DFT results

AlVO4 (aluminum vanadate) (F-43m), +1% (001) biaxial strain / r2SCAN-L / calculated band gap: 3.31 eV
Ga3BN3P (P3m1) / HSE06 / calculated band gap: 1.37 eV
Ba2Ir2CoRhB4 (C222) / rev-vdW-DF2 / calculated band gap: 0.00 eV
GeSi2 (I-4m2), uniaxially strained by +2.4% along [001] / r2SCAN / calculated band gap: 0.61 eV
In3Al2GaSb6 (P31m) / HSE06 / calculated band gap: 0.77 eV
Sc3AlO6 (P-3m1) / evGW@r2SCAN / calculated band gap: 5.86 eV
TlNaTeBr4Cl2 (C2), lattice parameters set to KNaTeBr4Cl2 values / HSE12 / calculated band gap: 3.04 eV
CuSnSb (Pmn21) / PBEsol / calculated band gap: 0.00 eV